DFT results

Formula & Space group & Case & Method & Result \\
\hline
ZrSnSe₂Te₂ & P3̄m1 & biaxial ε∥ = -3%, (0001) plane & r2SCAN+D3(BJ) & cell volume per atom 28 Å^3/atom \\
LiBSe2 & I-42d & -0.5% uniaxial strain along [001] & LDA & onset of the high-absorption region (α ≥ 10/μm) 3.711 eV; reflectance at 589 nm 23.23 %; n at 589 nm 2.861; optical constant k at λ = 589 nm 0.000; n at 193 nm 2.274; optical constant k at λ = 193 nm 2.319 \\
ScPd2Li & Fm-3m & - & HSE06 & density of states N(E) averaged over approximately EF ± 0.2 eV 0.386 states/eV per atom; mean carrier speed at the Fermi energy 6.844 10⁵ m/s \\
ZrInAl₂ & P4/mmm & - & r²SCAN & bulk modulus 100 GPa \\